DFT results

r2SCAN meta-GGA gives a Zn atom (with a share of the trapped electrons; neighbours O at 1.97, 1.98 and 2.19 Å; nearest metal In at 2.62 Å; 2.77 Å from the defect) at interstitial H (charge -1; as a hydroxyl; nearest metals Zn at 2.4 Å, Ga at 2.4 Å, In at 2.7 Å, Zn at 2.8 Å and Zn at 2.8 Å) in amorphous 1:3:2 indium-gallium-zinc oxide (remark: not checked against measurements; a learned potential made the glass; metals trap two of the electrons, and in HSE06 such forms are almost never as stable as charge +1; without the cell's charged background, about 0.2 eV higher per unit of positive charge; with the core hole its sign may differ) an initial-state Zn 1s core-level binding energy shift relative to the Zn average in the defect-free film of 0.66 eV and a Zn 1s binding energy shift in the initial-state approximation, relative to the same atom without the defect of 0.48 eV.
r2SCAN meta-GGA predicts that a Zn atom (bonded to 4 O; 3.20 Å from the defect) at an O vacancy (charge 0; the missing O was bonded to 3 In; nearest metals In at 2.0 Å, In at 2.3 Å, In at 2.6 Å, Zn at 3.2 Å and Zn at 3.3 Å) in amorphous oxide of In and Zn in the atomic ratio 1:1 (remark: not checked against measurements; a learned potential made the glass; it may ionize in a larger cell; with the core hole its sign may differ) has an initial-state Zn 1s core-level binding energy shift relative to the Zn average in the defect-free film of 0.27 eV and a Zn 1s binding energy shift in the initial-state approximation, relative to the same atom without the defect of 0.05 eV.
r2SCAN meta-GGA gives a Zn atom (bonded to 4 O; 3.64 Å from the defect) at an O vacancy (charge 0; the missing O was bonded to 2 In and 1 Zn; nearest metals In at 1.7 Å, In at 2.2 Å, Zn at 2.4 Å, In at 3.0 Å and In at 3.1 Å) in amorphous 2:1:3 indium-gallium-zinc oxide (remark: not checked against measurements; a learned potential made the glass; with the core hole its sign may differ) an initial-state Zn 1s core-level binding energy shift relative to the Zn average in the defect-free film of 0.27 eV and a Zn 1s binding energy shift in the initial-state approximation, relative to the same atom without the defect of 0.02 eV.
r2SCAN meta-GGA predicts that a Zn atom (bonded to 4 O; 1.93 Å from the defect) at an O vacancy (charge 0; the missing O was bonded to 1 In and 2 Zn; nearest metals Zn at 1.9 Å, Zn at 2.0 Å, Ga at 2.7 Å, In at 2.7 Å and Zn at 3.5 Å) in amorphous 1:1:2 indium-gallium-zinc oxide (remark: not checked against measurements; a learned potential made the glass; with the core hole its sign may differ) has an initial-state Zn 1s core-level binding energy shift relative to the Zn average in the defect-free film of 0.58 eV and a Zn 1s binding energy shift in the initial-state approximation, relative to the same atom without the defect of 0.36 eV.
r2SCAN meta-GGA predicts that a Zn atom (bonded to 4 O; 3.51 Å from the defect) at an O vacancy with one H 2.3 Å away (charge -1; as H on metal; the missing O was bonded to 1 Ga and 3 Zn; the metals nearest to the vacant site are Ga at 1.5 Å, Zn at 1.7 Å, Zn at 1.7 Å, Zn at 2.6 Å and In at 3.4 Å) in amorphous 1:3:6 indium-gallium-zinc oxide (remark: not checked against measurements; a learned potential made the glass; metals trap two of the electrons, and in HSE06 such forms are almost never as stable as charge +1; without the cell's charged background, about 0.2 eV higher per unit of positive charge; with the core hole its sign may differ) has an initial-state Zn 1s core-level binding energy shift relative to the Zn average in the defect-free film of -0.26 eV and a Zn 1s binding energy shift in the initial-state approximation, relative to the same atom without the defect of -0.03 eV.
r2SCAN meta-GGA gives a Zn atom (bonded to 4 O; 3.57 Å from the defect) at interstitial H (charge -1; as a hydroxyl; nearest metals Zn at 2.2 Å, Zn at 2.5 Å, Ga at 2.7 Å, Ga at 2.8 Å and Ga at 3.0 Å) in amorphous oxide of Ga and Zn in the atomic ratio 1:1 (remark: not checked against measurements; a learned potential made the glass; metals trap two of the electrons; without the cell's charged background, about 0.2 eV higher per unit of positive charge; with the core hole its sign may differ) an initial-state Zn 1s core-level binding energy shift relative to the Zn average in the defect-free film of 0.47 eV and a Zn 1s binding energy shift in the initial-state approximation, relative to the same atom without the defect of -0.02 eV.
r2SCAN meta-GGA gives a Zn atom (bonded to 4 O; 2.58 Å from the defect) at an O vacancy holding two H (charge +2; as one H on metal and a hydroxyl; the missing O was bonded to 1 Ga and 3 Zn; nearest metals Ga at 1.8 Å, Zn at 1.9 Å, Zn at 2.5 Å, Ga at 3.2 Å and Zn at 3.2 Å) in amorphous oxide of Ga and Zn in the atomic ratio 1:5 (remark: not checked against measurements; a learned potential made the glass; without the cell's charged background, about 0.2 eV higher per unit of positive charge; with the core hole its sign may differ) an initial-state Zn 1s core-level binding energy shift relative to the Zn average in the defect-free film of -0.02 eV and a Zn 1s binding energy shift in the initial-state approximation, relative to the same atom without the defect of 0.26 eV.
r2SCAN meta-GGA predicts that a Zn atom (bonded to 4 O; 3.12 Å from the defect) at interstitial H (charge +1; as a hydroxyl; nearest metals Zn at 2.3 Å, Ga at 2.6 Å, Ga at 2.7 Å, In at 2.9 Å and Zn at 2.9 Å) in amorphous 1:1:4 indium-gallium-zinc oxide (remark: not checked against measurements; a learned potential made the glass; without the cell's charged background, about 0.2 eV higher per unit of positive charge; with the core hole its sign may differ) has an initial-state Zn 1s core-level binding energy shift relative to the Zn average in the defect-free film of 0.13 eV and a Zn 1s binding energy shift in the initial-state approximation, relative to the same atom without the defect of 0.25 eV.
r2SCAN meta-GGA gives a Zn atom (bonded to 4 O; to 5 O without the defect; 3.33 Å from the defect) at interstitial H (charge -1; as H on metal; nearest metals In at 1.8 Å, In at 2.0 Å, Ga at 3.2 Å, Zn at 3.3 Å and Ga at 3.5 Å) in amorphous 3:1:1 indium-gallium-zinc oxide (remark: not checked against measurements; a learned potential made the glass; usually not the lowest form at this charge; without the cell's charged background, about 0.2 eV higher per unit of positive charge; with the core hole its sign may differ) an initial-state Zn 1s core-level binding energy shift relative to the Zn average in the defect-free film of -0.22 eV and a Zn 1s binding energy shift in the initial-state approximation, relative to the same atom without the defect of 0.04 eV.
r2SCAN meta-GGA gives a Zn atom (bonded to 4 O; 3.19 Å from the defect) at an O vacancy (charge 0; the missing O was bonded to 1 In, 1 Ga and 1 Zn; nearest metals In at 2.3 Å, Zn at 2.3 Å, Ga at 2.6 Å, Ga at 2.6 Å and Zn at 3.2 Å) in amorphous 1:4:1 indium-gallium-zinc oxide (remark: not checked against measurements; a learned potential made the glass; it may ionize in a larger cell; includes a lasting rearrangement of the glass; with the core hole its sign may differ) an initial-state Zn 1s core-level binding energy shift relative to the Zn average in the defect-free film of -0.20 eV and a Zn 1s binding energy shift in the initial-state approximation, relative to the same atom without the defect of -0.24 eV.
r2SCAN meta-GGA predicts that a Zn atom (bonded to 4 O; 3.82 Å from the defect) at an O vacancy (charge 0; the missing O was bonded to 2 In and 1 Zn; nearest metals Zn at 1.2 Å, In at 1.9 Å, In at 2.1 Å, Zn at 3.2 Å and Zn at 3.4 Å) in amorphous oxide of In and Zn in the atomic ratio 1:3 (remark: not checked against measurements; a learned potential made the glass; with the core hole its sign may differ) has an initial-state Zn 1s core-level binding energy shift relative to the Zn average in the defect-free film of 0.21 eV and a Zn 1s binding energy shift in the initial-state approximation, relative to the same atom without the defect of 0.08 eV.
r2SCAN meta-GGA predicts that a Zn atom (bonded to 3 O; to 4 O without the defect; 2.59 Å from the defect) at an O vacancy holding one H (charge +1; as H on metal; the missing O was bonded to 1 Ga and 3 Zn; nearest metals Ga at 1.7 Å, Zn at 2.2 Å, Zn at 2.3 Å, Zn at 2.6 Å and Zn at 3.4 Å) in amorphous oxide of Ga and Zn in the atomic ratio 1:2 (remark: not checked against measurements; a learned potential made the glass; without the cell's charged background, about 0.2 eV higher per unit of positive charge; with the core hole its sign may differ) has an initial-state Zn 1s core-level binding energy shift relative to the Zn average in the defect-free film of 0.90 eV and a Zn 1s binding energy shift in the initial-state approximation, relative to the same atom without the defect of 0.93 eV.
r2SCAN meta-GGA predicts that a Zn atom (bonded to 4 O; 3.55 Å from the defect) at two interstitial H from a split H2 (charge 0; as one H on metal and a hydroxyl; the metals nearest to either H are Zn at 1.6 Å, Zn at 2.4 Å, Zn at 2.4 Å, Zn at 2.5 Å and In at 2.6 Å) in amorphous oxide of In and Zn in the atomic ratio 1:2 (remark: not checked against measurements; a learned potential made the glass; with the core hole its sign may differ) has an initial-state Zn 1s core-level binding energy shift relative to the Zn average in the defect-free film of 0.01 eV and a Zn 1s binding energy shift in the initial-state approximation, relative to the same atom without the defect of -0.07 eV.
r2SCAN meta-GGA predicts that a Zn atom (bonded to 4 O; 3.27 Å from the defect) at an O vacancy holding one H (charge -1; as H on metal; the missing O was bonded to 1 In, 1 Ga and 1 Zn; nearest metals Ga at 1.5 Å, Zn at 1.7 Å, In at 2.3 Å, Zn at 3.0 Å and Zn at 3.3 Å) in low-density amorphous InGaZnO₄ (5.24 g/cm³) (remark: not checked against measurements; a learned potential made the glass; it may ionize in a larger cell; metals trap two of the electrons, and in HSE06 such forms are almost never as stable as charge +1; without the cell's charged background, about 0.2 eV higher per unit of positive charge; with the core hole its sign may differ) has an initial-state Zn 1s core-level binding energy shift relative to the Zn average in the defect-free film of -0.18 eV and a Zn 1s binding energy shift in the initial-state approximation, relative to the same atom without the defect of -0.03 eV.
r2SCAN meta-GGA predicts that a Zn atom (bonded to 4 O; to 5 O without the defect; 3.80 Å from the defect) at interstitial H (charge -1; as a hydroxyl; nearest metals Zn at 2.4 Å, Zn at 2.6 Å, In at 2.7 Å, In at 2.8 Å and In at 2.8 Å) in amorphous oxide of In and Zn in the atomic ratio 2:1 (remark: not checked against measurements; a learned potential made the glass; it may ionize in a larger cell; metals trap two of the electrons, and in HSE06 such forms are almost never as stable as charge +1; without the cell's charged background, about 0.2 eV higher per unit of positive charge; with the core hole its sign may differ) has an initial-state Zn 1s core-level binding energy shift relative to the Zn average in the defect-free film of -0.31 eV and a Zn 1s binding energy shift in the initial-state approximation, relative to the same atom without the defect of 0.19 eV.
r2SCAN meta-GGA predicts that a Zn atom (bonded to 4 O; 3.96 Å from the defect) at an O vacancy holding one H (charge +1; as H on metal; the missing O was bonded to 2 In and 1 Ga; nearest metals Ga at 1.7 Å, In at 2.4 Å, In at 2.6 Å, In at 3.3 Å and In at 3.6 Å) in amorphous In-Ga-Zn oxide (In:Ga:Zn = 4:1:1) (remark: not checked against measurements; a learned potential made the glass; without the cell's charged background, about 0.2 eV higher per unit of positive charge; with the core hole its sign may differ) has an initial-state Zn 1s core-level binding energy shift relative to the Zn average in the defect-free film of -0.17 eV and a Zn 1s binding energy shift in the initial-state approximation, relative to the same atom without the defect of -0.06 eV.
r2SCAN meta-GGA predicts that a Zn atom (bonded to 5 O; 3.62 Å from the defect) at an O vacancy (charge 0; the missing O was bonded to 1 In and 2 Ga; nearest metals Ga at 1.6 Å, Ga at 1.6 Å, In at 2.9 Å, Ga at 3.1 Å and Zn at 3.1 Å) in amorphous 1:2:1 indium-gallium-zinc oxide (remark: not checked against measurements; a learned potential made the glass; with the core hole its sign may differ) has an initial-state Zn 1s core-level binding energy shift relative to the Zn average in the defect-free film of -0.57 eV and a Zn 1s binding energy shift in the initial-state approximation, relative to the same atom without the defect of -0.27 eV.
r2SCAN meta-GGA gives a Zn atom (bonded to 4 O; 3.37 Å from the defect) at an O vacancy with two H 3.4 and 5.8 Å away (charge +2; as one H on metal and a hydroxyl; the missing O was bonded to 2 Ga and 1 Zn; the metals nearest to the vacant site are Ga at 1.7 Å, Ga at 2.0 Å, Zn at 2.2 Å, Ga at 3.3 Å and Zn at 3.4 Å) in amorphous oxide of Ga and Zn in the atomic ratio 2:1 (remark: not checked against measurements; a learned potential made the glass; includes a lasting rearrangement of the glass; without the cell's charged background, about 0.2 eV higher per unit of positive charge; with the core hole its sign may differ) an initial-state Zn 1s core-level binding energy shift relative to the Zn average in the defect-free film of 0.38 eV and a Zn 1s binding energy shift in the initial-state approximation, relative to the same atom without the defect of -0.08 eV.
r2SCAN meta-GGA predicts that a Zn atom (bonded to 4 O; 3.37 Å from the defect) at interstitial H (charge -1; as H on metal; nearest metals In at 1.8 Å, In at 1.9 Å, Zn at 2.7 Å, Zn at 3.4 Å and In at 3.4 Å) in amorphous 5:1:3 indium-gallium-zinc oxide (remark: not checked against measurements; a learned potential made the glass; usually not the lowest form at this charge; includes a lasting rearrangement of the glass; without the cell's charged background, about 0.2 eV higher per unit of positive charge; with the core hole its sign may differ) has an initial-state Zn 1s core-level binding energy shift relative to the Zn average in the defect-free film of 0.03 eV and a Zn 1s binding energy shift in the initial-state approximation, relative to the same atom without the defect of -0.39 eV.
r2SCAN meta-GGA predicts that a Zn atom (bonded to 5 O; 3.97 Å from the defect) at interstitial H (charge +1; as a hydroxyl; nearest metals Ga at 2.4 Å, Zn at 2.7 Å, In at 2.7 Å, Ga at 2.8 Å and In at 3.2 Å) in amorphous 3:2:1 indium-gallium-zinc oxide (remark: not checked against measurements; a learned potential made the glass; without the cell's charged background, about 0.2 eV higher per unit of positive charge; with the core hole its sign may differ) has an initial-state Zn 1s core-level binding energy shift relative to the Zn average in the defect-free film of -0.20 eV and a Zn 1s binding energy shift in the initial-state approximation, relative to the same atom without the defect of -0.02 eV.
r2SCAN meta-GGA predicts that a Zn atom (bonded to 4 O and 1 H; to 5 O without the defect; 1.70 Å from the defect) at an O vacancy holding one H (charge -1; as H on metal; the missing O was bonded to 4 Zn; nearest metals Zn at 1.7 Å, Zn at 1.8 Å, Zn at 1.9 Å, Zn at 2.1 Å and Zn at 3.2 Å) in amorphous oxide of In and Zn in the atomic ratio 1:5 (remark: not checked against measurements; a learned potential made the glass; it may ionize in a larger cell; metals trap two of the electrons, and in HSE06 such forms are almost never as stable as charge +1; without the cell's charged background, about 0.2 eV higher per unit of positive charge; with the core hole its sign may differ) has an initial-state Zn 1s core-level binding energy shift relative to the Zn average in the defect-free film of 0.23 eV and a Zn 1s binding energy shift in the initial-state approximation, relative to the same atom without the defect of 0.33 eV.
r2SCAN meta-GGA predicts that a Zn atom (bonded to 4 O; to 5 O without the defect; 2.23 Å from the defect) at an O vacancy holding one H (charge -1; as H on metal; the missing O was bonded to 2 Ga and 2 Zn; nearest metals Zn at 1.6 Å, Ga at 1.8 Å, Ga at 2.1 Å, Zn at 2.2 Å and Ga at 3.2 Å) in amorphous Ga-Zn oxide (Ga:Zn = 5:1) (remark: not checked against measurements; a learned potential made the glass; metals trap two of the electrons; without the cell's charged background, about 0.2 eV higher per unit of positive charge; with the core hole its sign may differ) has an initial-state Zn 1s core-level binding energy shift relative to the Zn average in the defect-free film of 0.13 eV and a Zn 1s binding energy shift in the initial-state approximation, relative to the same atom without the defect of 0.17 eV.
r2SCAN meta-GGA predicts that a Zn atom (bonded to 4 O and 1 H; to 4 O without the defect; 1.97 Å from the defect) at an O vacancy with one H 2.2 Å away (charge -1; as H on metal; the missing O was bonded to 3 In and 1 Ga; the metals nearest to the vacant site are Ga at 1.6 Å, In at 2.2 Å, In at 2.5 Å, In at 2.5 Å and Ga at 3.4 Å) in amorphous 2:1:2 indium-gallium-zinc oxide (remark: not checked against measurements; a learned potential made the glass; it may ionize in a larger cell; metals trap two of the electrons, and in HSE06 such forms are almost never as stable as charge +1; without the cell's charged background, about 0.2 eV higher per unit of positive charge; with the core hole its sign may differ) has an initial-state Zn 1s core-level binding energy shift relative to the Zn average in the defect-free film of 0.15 eV and a Zn 1s binding energy shift in the initial-state approximation, relative to the same atom without the defect of 0.04 eV.
r2SCAN meta-GGA predicts that a Zn atom (bonded to 4 O; 3.45 Å from the defect) at an O vacancy with one H 2.7 Å away (charge -1; as H on metal; the missing O was bonded to 1 In and 3 Zn; the metals nearest to the vacant site are Zn at 1.6 Å, Zn at 1.8 Å, In at 2.0 Å, Zn at 2.2 Å and Zn at 3.1 Å) in amorphous 5:1:6 indium-gallium-zinc oxide (remark: not checked against measurements; a learned potential made the glass; it may ionize in a larger cell; metals trap two of the electrons, and in HSE06 such forms are almost never as stable as charge +1; without the cell's charged background, about 0.2 eV higher per unit of positive charge; with the core hole its sign may differ) has an initial-state Zn 1s core-level binding energy shift relative to the Zn average in the defect-free film of 0.07 eV and a Zn 1s binding energy shift in the initial-state approximation, relative to the same atom without the defect of 0.07 eV.